Simulation summary

Q: What does LDA give for intermetallic FeRuCuAl3 (space group #139) (remark: doubtful: it includes the strain energy of another functional's geometry)?
A: The mixing energy relative to Fe2CuAl3 and Ru2CuAl3 in the P4/mmm structure is 19.43 meV per atom.